Computed values

HSE06 run on AlB2-type MgB2 (space group P6/mmm), (10-11) surface, 12.7 Å film finished: average DOS within approximately ±0.2 eV of the Fermi level = 0.170 states/eV per atom
r2SCAN run on AuTiHfN(0 0 1) slab (space group Cmcm, No. 63), 4.3 Å film finished: average DOS within approximately ±0.2 eV of the Fermi level = 0.806 states/eV per atom
r2SCAN run on Al5Co4Ta(1 1 0) slab (space group P4/mmm, No. 123), 4.0 Å film finished: average DOS within approximately ±0.2 eV of the Fermi level = 0.822 states/eV per atom
HSE06 run on AuPdCa2(1 1 0) slab (space group Fm-3m, No. 225), 7.5 Å film (remark: doubtful) finished: average DOS within approximately ±0.2 eV of the Fermi level = 0.345 states/eV per atom
LDA run on Hf2In4Ga (space group P4/mbm), (100) surface, 15.0 Å film finished: average DOS within approximately ±0.2 eV of the Fermi level = 0.700 states/eV per atom
HISS run on GaMg3(11-20) slab (space group P-6m2, No. 187), 4.8 Å film finished: average DOS within approximately ±0.2 eV of the Fermi level = 0.326 states/eV per atom
LDA run on Sn3Ni2, thin (0001)-oriented layer, about 12 Å thick, with Al for the outermost Sn (remark: doubtful) finished: average DOS within approximately ±0.2 eV of the Fermi level = 0.482 states/eV per atom
PBEsol run on BaAuZn2Si (space group I4mm) finished: average DOS within approximately ±0.2 eV of the Fermi level = 0.380 states/eV per atom, Hill shear modulus = 34.86 GPa, aggregate Young's modulus Y (VRH) = 90.26 GPa, elastic constant C11 = 123.4 GPa, elastic constant C12 = 33.11 GPa, elastic constant C13 = 60.73 GPa
r2SCAN run on RhRuZr4(1 1 0) slab (space group P4/mmm, No. 123), 6.9 Å film (remark: doubtful) finished: average DOS within approximately ±0.2 eV of the Fermi level = 0.994 states/eV per atom
r2SCAN run on TaHfC2(1 1 0) slab (space group P4/nmm, No. 129), 11.3 Å film (remark: doubtful) finished: average DOS within approximately ±0.2 eV of the Fermi level = 0.256 states/eV per atom
HSE06 run on AgZnGa (space group P3m1), (11-20) surface, 7.3 Å film finished: average DOS within approximately ±0.2 eV of the Fermi level = 0.330 states/eV per atom
LDA run on Ag5Se2S(1 0 0) slab (space group Imm2, No. 44), 8.8 Å film finished: average DOS within approximately ±0.2 eV of the Fermi level = 0.462 states/eV per atom
HSE06 run on AlNi2Nb (space group P6_3/mmc, No. 194) finished: average DOS within approximately ±0.2 eV of the Fermi level = 0.405 states/eV per atom
GAM run on Ni3Pt3Co(11-20) slab (space group R3m, No. 160), 4.0 Å film finished: average DOS within approximately ±0.2 eV of the Fermi level = 1.613 states/eV per atom, DOS spin polarization near EF = -76.46 %, largest on-site spin moment = 2.108 Bohr magnetons
PBEsol run on ZnPt2RhSc4(10-10) slab (space group R-3m, No. 166), 4.0 Å film finished: average DOS within approximately ±0.2 eV of the Fermi level = 0.811 states/eV per atom
r²SCAN+D3(BJ) run on Mg2Pd3Sn (space group P-3m1), (11-20) surface, 11.3 Å film finished: average DOS within approximately ±0.2 eV of the Fermi level = 0.384 states/eV per atom
r2SCAN run on Sn2In2Ag (space group I4mm, No. 107) finished: average DOS within approximately ±0.2 eV of the Fermi level = 0.445 states/eV per atom
PBEsol run on Ru2AuAl3 (space group P4/mmm), (110) surface, 4.3 Å film finished: average DOS within approximately ±0.2 eV of the Fermi level = 0.923 states/eV per atom
r²SCAN+rVV10+SOC run on Mo2W3V3(1 0 0) slab (space group Immm, No. 71), 6.1 Å film (remark: doubtful: the cells may differ in a second way, such as a distortion that only some of them made, so their differences needn't come from the stated change) finished: average DOS within approximately ±0.2 eV of the Fermi level = 0.940 states/eV per atom
PBEsol run on Sc2YTe4, thin (001)-oriented layer, about 13 Å thick (on the ordered crystal's own axes), with S for the outermost Te finished: average DOS within approximately ±0.2 eV of the Fermi level = 0.578 states/eV per atom
r2SCAN run on NiCoCaGe2(1 0 0) slab (space group I-4m2, No. 119), 7.9 Å film finished: average DOS within approximately ±0.2 eV of the Fermi level = 0.521 states/eV per atom, DOS spin polarization near EF = 5.08 %, largest on-site spin moment = 1.390 Bohr magnetons
PBEsol run on YLa2Sb2(1 0 0) slab (space group P4/mbm, No. 127), 12.5 Å film finished: average DOS within approximately ±0.2 eV of the Fermi level = 1.255 states/eV per atom
optB86b-vdW run on NiTa (space group P4/nmm, No. 129) finished: average DOS within approximately ±0.2 eV of the Fermi level = 0.552 states/eV per atom, mean Fermi speed = 4.303 10⁵ m/s
r²SCAN+rVV10 run on In3NiMg3Ge2(10-10) slab (space group P-62m, No. 189), 12.5 Å film finished: average DOS within approximately ±0.2 eV of the Fermi level = 0.313 states/eV per atom
HSE06 run on AlCuCo(1 0 0) slab (space group P2_1/m, No. 11), 7.7 Å film finished: average DOS within approximately ±0.2 eV of the Fermi level = 0.292 states/eV per atom, DOS spin polarization near EF = -4.00 %, largest on-site spin moment = 1.934 Bohr magnetons
LDA run on NiSi2P3 (space group Imm2), (100) surface, 3.5 Å film (remark: doubtful) finished: average DOS within approximately ±0.2 eV of the Fermi level = 0.458 states/eV per atom
r2SCAN run on Ir4RuY5(1 1 0) slab (space group P4/mmm, No. 123), 7.2 Å film (remark: doubtful) finished: average DOS within approximately ±0.2 eV of the Fermi level = 0.577 states/eV per atom
PBEsol run on TaTi2Ge(1 1 0) slab (space group P4/mmm, No. 123), 4.7 Å film finished: average DOS within approximately ±0.2 eV of the Fermi level = 1.530 states/eV per atom
MS-PBEl run on AuHf4S8(0 0 1) slab (space group F-43m, No. 216), 15.6 Å film finished: average DOS within approximately ±0.2 eV of the Fermi level = 0.297 states/eV per atom
HSE06 run on HfTi2AlN (space group Cmcm) finished: average DOS within approximately ±0.2 eV of the Fermi level = 0.356 states/eV per atom
TM run on Ni3W (space group P6_3/mmc, No. 194) finished: average DOS within approximately ±0.2 eV of the Fermi level = 0.965 states/eV per atom
PBEsol run on Zr2HfN(0 1 0) slab (space group Immm, No. 71), 8.8 Å film finished: average DOS within approximately ±0.2 eV of the Fermi level = 0.823 states/eV per atom